Simulation summary

At the DD-RSH-CAM with spin-orbit coupling level, InB3O6 (space group C2) shows a computed band gap of 7.9 eV.

At the DFT-r2SCAN level, intermetallic Cs2K5Au3 (space group Cmc21, orthorhombic) shows a shear modulus of 3 GPa and a Young's modulus of 8 GPa.